Computed values

O$_{6}$STi$_{2}$Tl$_{6}$ (space group No. 12) (element: S) was studied in r²SCAN, initial state alone, where its average S 2p3/2 binding energy in the initial-state approximation equals 159.72 eV and its span of 2p3/2 core-level energies over all sulfur sites without final-state effects equals 0.00 eV.